{"formula": "monoclinic Cu4Zn2Sn2Se3STe4", "sg": "Cm", "xc": "HSE06", "remark": "doubtful: it includes the strain energy of another functional's geometry", "formation energy [eV atom⁻¹]": -0.41}
{"formula": "YCo2Ga2", "sg": "Cmme", "case": "Zr substituting for Y, 1 in 6", "xc": "MS-B86bl", "remark": "doubtful: it includes the strain energy of another functional's geometry", "substitutional energy [eV]": 0.55}
{"formula": "tetragonal Ca2BiAs", "sg": "P4/mmm", "xc": "r2SCAN", "lattice parameter a [Å]": 3.586, "lattice constant c [Å]": 8.415, "density [g/cm3]": 5.588, "mean nearest-neighbour (NN) spacing [Å]": 3.196, "minimum atomic pair distance r_min [Å]": 3.086}
{"formula": "Pt2Ni", "sg": "I4/mmm", "case": "(001) surface, 22.0 Å film", "xc": "HSE06", "theoretical energy band gap [eV]": 0.00}